When Pd substituting for Au in Zr2AuAl2 (P4/mbm) (1 in 8) is calculated with AM05, the electronic DOS in a window of about ±0.4 eV centered on the Fermi energy is 0.453 states/eV per atom.
We ran r²SCAN+D3(BJ)-ATM on SbSeCl (C2/m) and found that its V/N is 28 Å³/atom.
When a neutral Mg vacancy (next to 12 Cu, 1 Mg and 3 Y) in Mg3YCu8 (P1) (36-atom cell, from the pure elements) is calculated with DFT-PBEsol, the defect formation energy is 1.3 eV.
When Y2Co3Ge (P63/mmc) is calculated with DFT-r2SCAN, the electronic DOS in a window of about ±0.4 eV centered on the Fermi energy is 1.130 states/eV per atom.
When W on the Y site in yttrium hexaboride (Pm3̄m) (1 out of 4) is calculated with WC (remark: doubtful: it includes the strain energy of another functional's geometry), the substitutional energy is 5.7 eV.
When Ru₅Mo₂ (R3̄m) is calculated with EV93, the electronic DOS in a window of about ±0.2 eV centered on the Fermi energy is 1.175 states/eV per atom.
We ran DFT-HSE06 on the (010) surface of Ti5In (Amm2) (5.9 Å film) (remark: doubtful: it includes the strain energy of another functional's geometry) and found that its surface formation energy is 1.7 J m-2.
When GST124(101̄1) (R3̄m) (t_film = 11.0 Å) is calculated with DFT (LDA), the vacuum work function is 4.6 eV.
When InPd₃ (Fmmm) is calculated with DFT-HSE06, the electronic DOS in a window of about ±0.4 eV centered on the Fermi energy is 0.286 states/eV per atom.
When Ge on the Mn site in MnRb₂F₅ (P4/mmm) (1 out of 4) is calculated with HISS, the calculated gap between the highest occupied and lowest unoccupied levels is 3.354 eV, the total magnetization of the cell is 5 Bohr magnetons and the largest on-site spin moment is 4.393 Bohr magnetons.
When SrCa2Pd2 (P4/mbm) is calculated with DFT-PBEsol, the isotropic shear modulus μ (Hill approximation) is 18.57 GPa, the modulus of elasticity (Hill average) is 48.62 GPa, the elastic stiffness c11 is 67.63 GPa, the elastic stiffness c12 is 30.82 GPa, the elastic stiffness c13 is 34.83 GPa and the elastic stiffness c33 is 49.48 GPa.
When the (010) surface of Pd2NiTe2 (Ibam) (5.6 Å film) is calculated with DFT-HSE06, the vacuum work function is 4.7 eV.
We ran optB88-vdW on As substituting for Se (site 6 of 6) in TiMo2Se6 (P3m1) (1 in 24) (remark: doubtful: it includes the strain energy of another functional's geometry) and found that its substitutional energy is 1.4 eV.
When Au₂Ni (I4/mmm) is calculated with EAM (force field), the isotropic shear modulus μ (Hill approximation) is 36.34 GPa, the modulus of elasticity (Hill average) is 101.1 GPa, the elastic stiffness c11 is 211.3 GPa, the elastic stiffness c12 is 116.2 GPa, the elastic stiffness c13 is 143.2 GPa and the elastic stiffness c33 is 163.3 GPa.
We ran AM05 on Ag₈Au₃ (C2/m) (remark: doubtful: it includes the strain energy of another functional's geometry) and found that its ΔEf is 0.0 eV/atom.
We ran DFT-HSE06 on Hg on the Cd site in Cd₂BaK₂Te₄ (P1̄) (1 out of 6) and found that its calculated widest band gap in the vicinity of the Fermi level is 1.818 eV and its calculated gap between the highest occupied and lowest unoccupied levels is 1.818 eV.
We ran DFT-PBEsol on the (11-20) surface of RhPtCu2 (R3m) (6.6 Å film) and found that its calculated E_gap is 0.0 eV.
We ran LAK on Mo substituting for W in WPd2 (I4/mmm) (20% Mo) and found that its electronic DOS in a window of about ±0.4 eV centered on the Fermi energy is 0.677 states/eV per atom.
We ran DFT-PBEsol on Sc on the Gd site in hexagonal gadolinium oxide (P3̄m1) (1 out of 12) and found that its substitutional energy is 0.2 eV.
We ran mBEEF on P on the Se site (next to 1 Ga and 3 Zn) in GaZn₂AgSe₄ (Pm) (1 out of 16) and found that its calculated widest band gap in the vicinity of the Fermi level is 0.426 eV and its calculated gap between the highest occupied and lowest unoccupied levels is 0.000 eV.
When Cu₂Nb₃ (I4/mmm) is calculated with DFT-PBEsol, the bulk modulus B0 is 175 GPa.
We ran DFT-PBEsol on W₃Nb₂TaC₃ (P3m1) and found that its electronic DOS in a window of about ±0.4 eV centered on the Fermi energy is 0.356 states/eV per atom.
When a neutral Ba interstitial in BaB6 (Pm-3m) (56-atom cell, Ba-rich) is calculated with r²SCAN+SOC, the defect formation energy is 9.9 eV.
When Cu₈Si(1 0 0) (I4/mmm) (t_film = 15.0 Å) is calculated with DFT (LDA), the vacuum work function is 4.5 eV.
When In3AlN3P (P3m1) is calculated with DFT-PBEsol, the V/N is 16 Å³/atom.
When Sb on the Mo site (next to 3 S and 3 Se) in ordered MoVS₂.₅Se₁.₅ (P1) (1 out of 4) is calculated with HSE06+D3(BJ) (remark: doubtful: the cell isn't fully relaxed), the electronic DOS in a window of about ±0.4 eV centered on the Fermi energy is 0.259 states/eV per atom.
When ordered FeAsTe₀.₇₅Se₀.₂₅ (P1) is calculated with DFT-r2SCAN, the mixing energy relative to FeAsTe and FeAsSe in the P21/c structure is 15.45 meV/atom.
When FeLaSi₂(1 0 0) (Cmcm) (t_film = 6.2 Å) is calculated with BEEF-vdW (remark: doubtful: it includes the strain energy of another functional's geometry), the surface formation energy is 1.6 J m-2.
When PdLaGe₂Si(1 0 0) (I4mm) (t_film = 6.7 Å) is calculated with DFT-r2SCAN, the calculated E_gap is 0.0 eV.
We ran DFT-PBEsol on NiPt₂CoFe₂(1 1 0) (P4mm) (t_film = 5.6 Å) and found that its surface formation energy is 2.5 J m-2.
We ran r²SCAN+rVV10 on an isolated sheet of Bi₂SSe₂ (R3m) (3L) and found that its me* is 0.14 m0.
We ran DFT-PBEsol on a neutral Ag-on-Sc antisite in Ag₄Sc₃Ge₂ (P31m) (pure-element reservoirs, 27-atom supercell) and found that its defect formation energy is 2.4 eV.